Simulation summary

At the hybrid DFT (HSE06) level, AuBrI2Rb4 (P2/m, No. 10) shows a calculated band gap of 3.94 eV.
At the DFT (r2SCAN) level, CsTaCl2F4 (P42/mcm) shows a volume of 25.6 Å³/atom.
At the DFT (r2SCAN) level, CCo2MgRh (P4/mmm, No. 123) shows an elastic constant (C11) of 299 GPa, an elastic constant (C12) of 112 GPa, an elastic constant (C13) of 79.9 GPa, an elastic constant (C33) of 413 GPa, an elastic constant (C44) of 81.8 GPa and an elastic constant (C66) of 71.1 GPa.
According to DFT (r2SCAN), AuHf2Ir2 (P4/mbm, No. 127) has a reflectance (450 nm) of 46 %, a reflectance (550 nm) of 51 %, a reflectance (633 nm) of 51 % and a reflectance (650 nm) of 51 %.